{"compound": "PdIn", "space_group": "P-3m1", "method": "DFT-PBE", "volume [Å³ per atom]": 20.1}